Relaxed structures from a DFT study of RhF3 adsorbed on Al/Rh-terminated RhAl(110) precovered with 7.9 C per nm²

They can include metastable forms and reference structures, such as a clean host or a free molecule. Learned potentials proposed many of the starting structures, and made any amorphous part.

A slab (Al32C8F3Rh33), relaxed in rev-vdW-DF2 with the first 32 atoms held:
76
Lattice="10.3569 0 0 -3.4523 9.7646 0 0 0 22.5" pbc="T T F"
Rh 0.863 1.221 6
Al 3.452 1.221 6
Rh 6.042 1.221 6
Al 8.631 1.221 6
Al 0 3.662 6
Rh 2.589 3.662 6
Al 5.178 3.662 6
Rh 7.768 3.662 6
Rh -0.863 6.103 6
Al 1.726 6.103 6
Rh 4.315 6.103 6
Al 6.905 6.103 6
Al -1.726 8.544 6
Rh 0.863 8.544 6
Al 3.452 8.544 6
Rh 6.042 8.544 6
Al 0 0 8.114
Rh 2.589 0 8.114
Al 5.178 0 8.114
Rh 7.768 0 8.114
Rh -0.863 2.441 8.114
Al 1.726 2.441 8.114
Rh 4.315 2.441 8.114
Al 6.905 2.441 8.114
Al -1.726 4.882 8.114
Rh 0.863 4.882 8.114
Al 3.452 4.882 8.114
Rh 6.042 4.882 8.114
Rh -2.589 7.324 8.114
Al 0 7.324 8.114
Rh 2.589 7.324 8.114
Al 5.179 7.324 8.114
Al 5.273 3.649 10.142
Al 8.623 1.141 10.193
Rh 0.866 1.183 10.245
Rh 6.035 1.163 10.244
Al 3.427 1.251 10.239
Rh 7.843 3.572 10.153
Rh 2.635 3.77 10.242
Rh -0.906 6.123 10.215
Rh 4.328 6.096 10.233
Al 6.904 6.057 10.231
Al 1.691 6.159 10.217
Al -1.707 8.544 10.235
Al 3.467 8.511 10.244
Rh 0.84 8.562 10.241
Al 0.103 3.66 10.273
Rh 6.066 8.499 10.27
Rh 9.401 2.37 12.243
Rh 4.273 2.679 12.198
C 3.161 4.299 12.19
Rh 6.392 4.537 12.26
Al -0.015 7.353 12.331
Al -3.223 9.53 12.329
C 7.704 3.203 12.365
Al 5.098 7.345 12.379
Al 1.955 9.525 12.409
Rh 7.934 0.031 12.504
Al -1.15 4.886 12.46
Rh 3.022 0.168 12.571
Rh 7.676 6.848 12.592
Rh 2.633 6.245 12.677
Rh 1.339 3.889 12.821
C 3.311 8.14 12.856
C -1.639 8.451 12.925
C 0.765 5.67 13.154
C 6.059 6.065 13.548
C 9.507 0.827 13.588
C 4.486 1.234 13.589
Al 6.538 1.957 13.615
Al 4.483 4.938 13.932
Al 0.616 1.864 14.303
Rh 3.093 2.12 14.526
F 6.777 2.459 15.189
F 4.023 4.234 15.402
F 1.138 2.199 15.902

A slab (Al32C8F3Rh33, net moment 0.8 μB), relaxed in rev-vdW-DF2 with the first 32 atoms held:
76
Lattice="10.3569 0 0 -3.4523 9.7646 0 0 0 22.5" pbc="T T F"
Rh 0.863 1.221 6
Al 3.452 1.221 6
Rh 6.042 1.221 6
Al 8.631 1.221 6
Al 0 3.662 6
Rh 2.589 3.662 6
Al 5.178 3.662 6
Rh 7.768 3.662 6
Rh -0.863 6.103 6
Al 1.726 6.103 6
Rh 4.315 6.103 6
Al 6.905 6.103 6
Al -1.726 8.544 6
Rh 0.863 8.544 6
Al 3.452 8.544 6
Rh 6.042 8.544 6
Al 0 0 8.114
Rh 2.589 0 8.114
Al 5.178 0 8.114
Rh 7.768 0 8.114
Rh -0.863 2.441 8.114
Al 1.726 2.441 8.114
Rh 4.315 2.441 8.114
Al 6.905 2.441 8.114
Al -1.726 4.882 8.114
Rh 0.863 4.882 8.114
Al 3.452 4.882 8.114
Rh 6.042 4.882 8.114
Rh -2.589 7.324 8.114
Al 0 7.324 8.114
Rh 2.589 7.324 8.114
Al 5.179 7.324 8.114
Al 3.45 1.227 10.225
Al 8.616 1.189 10.19
Al 0.01 3.64 10.179
Al 5.209 3.631 10.181
Rh 7.742 3.629 10.176
Rh 2.612 3.73 10.205
Rh -0.832 6.103 10.199
Al -1.702 8.548 10.17
Rh 0.848 8.539 10.249
Rh 6.069 8.54 10.215
Rh 0.886 1.2 10.319
Rh 6.028 1.157 10.251
Al 1.728 6.145 10.255
Rh 4.354 6.105 10.252
Al 6.954 6.146 10.288
Al 3.475 8.51 10.254
Rh 9.291 2.516 12.229
Rh 4.109 2.672 12.214
C 2.98 4.28 12.214
Rh 6.211 4.773 12.273
C 7.493 3.306 12.374
Rh 0.981 4.371 12.382
Al -1.626 5.036 12.37
Al 5.252 7.288 12.394
Al -0.325 7.395 12.362
Al -3.212 9.259 12.396
Al 1.93 9.369 12.405
Rh 8.05 0.029 12.453
Rh 2.813 0.138 12.567
Rh 2.766 6.267 12.726
C 3.466 8.146 12.842
C 0.919 6.115 13.193
C 9.625 0.976 13.316
Al 6.469 1.912 13.374
C -1.683 8.437 13.441
C 4.452 1.06 13.469
Al 1.145 1.909 13.457
Rh 7.469 6.926 13.527
C 5.817 5.884 13.902
Al 4.237 4.75 14.236
Rh 4.107 2.268 14.88
F 1.775 2.213 15.031
F 6.436 2.219 15.077
F 3.648 4.48 15.819

A slab (Al32C8Rh32), relaxed in rev-vdW-DF2 with the first 32 atoms held:
72
Lattice="10.3569 0 0 -3.4523 9.7646 0 0 0 22.5" pbc="T T F"
Rh 0.863 1.221 6
Al 3.452 1.221 6
Rh 6.042 1.221 6
Al 8.631 1.221 6
Al 0 3.662 6
Rh 2.589 3.662 6
Al 5.178 3.662 6
Rh 7.768 3.662 6
Rh -0.863 6.103 6
Al 1.726 6.103 6
Rh 4.315 6.103 6
Al 6.905 6.103 6
Al -1.726 8.544 6
Rh 0.863 8.544 6
Al 3.452 8.544 6
Rh 6.042 8.544 6
Al 0 0 8.114
Rh 2.589 0 8.114
Al 5.178 0 8.114
Rh 7.768 0 8.114
Rh -0.863 2.441 8.114
Al 1.726 2.441 8.114
Rh 4.315 2.441 8.114
Al 6.905 2.441 8.114
Al -1.726 4.882 8.114
Rh 0.863 4.882 8.114
Al 3.452 4.882 8.114
Rh 6.042 4.882 8.114
Rh -2.589 7.324 8.114
Al 0 7.324 8.114
Rh 2.589 7.324 8.114
Al 5.179 7.324 8.114
Al -1.717 8.544 10.119
Rh 6.075 1.155 10.212
Al 8.643 1.242 10.18
Rh 2.629 3.647 10.162
Al 0.001 3.653 10.166
Rh 7.742 3.698 10.18
Rh -0.823 6.135 10.211
Al 1.696 6.141 10.216
Rh 6.048 8.541 10.227
Rh 0.9 1.193 10.299
Al 5.197 3.596 10.26
Al 6.94 6.164 10.282
Al 3.478 8.504 10.257
Rh 0.838 8.571 10.276
Al 3.481 1.24 10.383
Rh 4.277 6.044 10.444
C 3.122 4.862 11.811
Rh 9.309 2.633 12.222
Rh 1.05 4.522 12.284
Rh 6.266 4.895 12.306
Rh 8.088 0.185 12.426
Al -1.501 5.175 12.444
Al -0.325 7.56 12.39
Al -3.124 9.271 12.392
Al 1.913 9.483 12.393
Al 6.266 2.166 12.543
Al 5.209 7.425 12.479
C 7.622 3.549 12.609
Rh 3.539 3.052 12.7
Rh 2.578 6.642 12.696
Rh 2.933 0.289 12.889
C 3.472 8.388 12.941
Al 1.222 2.042 12.971
C 9.728 1.034 13.192
C 4.524 1.422 13.197
C 0.778 6.17 13.237
Rh 7.55 7.042 13.562
C -1.63 8.539 13.575
Al 4.169 5.111 13.934
C 5.837 6.121 13.926
